Task: estimate the DFT-r2SCAN result for AlInSr2O5 (Cmc2_1).
Answer: per-axis rms displacement of Sr atoms from equilibrium at 298 K 0.083 Å, per-axis rms displacement of In atoms from equilibrium at 298 K 0.073 Å, per-axis rms displacement of Al atoms from equilibrium at 298 K 0.076 Å and per-axis rms displacement of O atoms from equilibrium at 298 K 0.084 Å

Task: estimate the r2SCAN+U result for VMg2F6 (P4_2/mnm).
Answer: per-axis rms displacement of Mg atoms from equilibrium at 298 K 0.078 Å, per-axis rms displacement of V atoms from equilibrium at 298 K 0.072 Å and per-axis rms displacement of F atoms from equilibrium at 298 K 0.096 Å

Task: estimate the DFT-r2SCAN result for K4Al3Si3O12Cl (P-43n).
Answer: per-axis rms displacement of K atoms from equilibrium at 298 K 0.125 Å, per-axis rms displacement of Al atoms from equilibrium at 298 K 0.071 Å, per-axis rms displacement of Si atoms from equilibrium at 298 K 0.070 Å, per-axis rms displacement of O atoms from equilibrium at 298 K 0.102 Å and per-axis rms displacement of Cl atoms from equilibrium at 298 K 0.175 Å

Q: What does DFT-r2SCAN give for D022 Ni3V (I4/mmm)?
A: The per-axis rms displacement of V atoms from equilibrium at 298 K is 0.061 Å and the per-axis rms displacement of Ni atoms from equilibrium at 298 K is 0.063 Å.

Task: estimate the DFT-r2SCAN result for Sc2Pr2BaO7 (P4_2/mnm).
Answer: per-axis rms displacement of Ba atoms from equilibrium at 298 K 0.084 Å, per-axis rms displacement of Pr atoms from equilibrium at 298 K 0.066 Å, per-axis rms displacement of Sc atoms from equilibrium at 298 K 0.063 Å and per-axis rms displacement of O atoms from equilibrium at 298 K 0.086 Å

Task: estimate the r2SCAN+rVV10 result for InCuSrSe3 (P2_1/m).
Answer: per-axis rms displacement of Sr atoms from equilibrium at 298 K 0.107 Å, per-axis rms displacement of Cu atoms from equilibrium at 298 K 0.123 Å, per-axis rms displacement of In atoms from equilibrium at 298 K 0.105 Å and per-axis rms displacement of Se atoms from equilibrium at 298 K 0.100 Å

Task: estimate the DFT-r2SCAN result for CoHoGe (Pnma).
Answer: per-axis rms displacement of Ho atoms from equilibrium at 298 K 0.075 Å, per-axis rms displacement of Co atoms from equilibrium at 298 K 0.081 Å and per-axis rms displacement of Ge atoms from equilibrium at 298 K 0.072 Å

Task: estimate the DFT-r2SCAN result for cotunnite-type CaH2 (Pnma).
Answer: per-axis rms displacement of Ca atoms from equilibrium at 298 K 0.090 Å and per-axis rms displacement of H atoms from equilibrium at 298 K 0.157 Å

Q: What does DFT-r2SCAN give for eulytine (bismuth orthosilicate)?
A: The per-axis rms displacement of Bi atoms from equilibrium at 298 K is 0.078 Å, the per-axis rms displacement of Si atoms from equilibrium at 298 K is 0.070 Å and the per-axis rms displacement of O atoms from equilibrium at 298 K is 0.104 Å.

Q: What does DFT-r2SCAN give for Na4SnS4 (sodium tetrathiostannate) (P-42_1c)?
A: The per-axis rms displacement of Na atoms from equilibrium at 298 K is 0.154 Å, the per-axis rms displacement of Sn atoms from equilibrium at 298 K is 0.117 Å and the per-axis rms displacement of S atoms from equilibrium at 298 K is 0.129 Å.

Task: estimate the DFT-r2SCAN result for ZnSc2Se4 (Fd-3m).
Answer: per-axis rms displacement of Zn atoms from equilibrium at 298 K 0.105 Å, per-axis rms displacement of Sc atoms from equilibrium at 298 K 0.097 Å and per-axis rms displacement of Se atoms from equilibrium at 298 K 0.092 Å

Task: estimate the DFT-r2SCAN result for MoNa3O4Cl (P4/nmm).
Answer: per-axis rms displacement of Na atoms from equilibrium at 298 K 0.126 Å, per-axis rms displacement of Mo atoms from equilibrium at 298 K 0.091 Å, per-axis rms displacement of O atoms from equilibrium at 298 K 0.126 Å and per-axis rms displacement of Cl atoms from equilibrium at 298 K 0.121 Å

Task: estimate the r2SCAN+U result for W2FeYO8 (P-1).
Answer: per-axis rms displacement of Y atoms from equilibrium at 298 K 0.074 Å, per-axis rms displacement of Fe atoms from equilibrium at 298 K 0.096 Å, per-axis rms displacement of W atoms from equilibrium at 298 K 0.065 Å and per-axis rms displacement of O atoms from equilibrium at 298 K 0.086 Å

Q: What does DFT-r2SCAN give for Sr2ScF7 (P21/c)?
A: The per-axis rms displacement of Sr atoms from equilibrium at 298 K is 0.086 Å, the per-axis rms displacement of Sc atoms from equilibrium at 298 K is 0.076 Å and the per-axis rms displacement of F atoms from equilibrium at 298 K is 0.109 Å.

Task: estimate the DFT-r2SCAN result for Sn2ZnBeAs4 (I-42m).
Answer: per-axis rms displacement of Be atoms from equilibrium at 298 K 0.102 Å, per-axis rms displacement of Zn atoms from equilibrium at 298 K 0.106 Å, per-axis rms displacement of Sn atoms from equilibrium at 298 K 0.090 Å and per-axis rms displacement of As atoms from equilibrium at 298 K 0.089 Å

Task: estimate the r2SCAN+U result for BaNi2P2O8 (R-3).
Answer: per-axis rms displacement of Ba atoms from equilibrium at 298 K 0.096 Å, per-axis rms displacement of Ni atoms from equilibrium at 298 K 0.071 Å, per-axis rms displacement of P atoms from equilibrium at 298 K 0.065 Å and per-axis rms displacement of O atoms from equilibrium at 298 K 0.084 Å